At the ωB97X-D3(BJ) level, the encounter complex of Ru(CO)4 and H2S en route to the oxidative-addition product RuH(SH)(CO)4 in the gas phase (S = 0) shows a distance between the S and H atoms whose bond is broken in the reaction of 1.34 angstrom, a S-H MBO (bond broken on reaction) of 0.95, a Ru–S distance (bond formed in the reaction) of 2.43 angstrom, a Ru-S Mayer bond order (bond formed by the reaction) of 0.65, a Ru–H distance (bond formed in the reaction) of 3.13 angstrom and a Ru-H Mayer bond order (bond formed by the reaction) of 0.00.